Computed values

GGA-PBEsol predicts that Zn3S2Se [Imm2] has an isotropic shear modulus μ (Hill approximation) of 32.63 GPa, a polycrystalline Young's modulus (Hill) of 85.34 GPa, a Poisson's ratio (Hill) of 0.307, an isotropic aggregate V$_{P}$ of 5.027 km s⁻¹ and a transverse wave speed c$_{T}$ in a polycrystalline solid of 2.650 km s⁻¹.
LDA predicts that an atomically thin sheet of BrGe$_{2}$P (uniaxial ε = +2.4% along the shortest lattice translation) has an E$_{vac}$ − E$_{CBM}$ of 4.91 eV.
WC predicts that BaGaGeH [P3m1] (+4.5% equibiaxial strain in (11-20)) has a theoretical E$_{gap}$ of 0.00 eV.
When NbAl3 (phase not stated) is measured, the band gap is 0 eV (metallic, no gap). LAK gives D022 niobium trialuminide a theoretical E$_{gap}$ of 0.00 eV.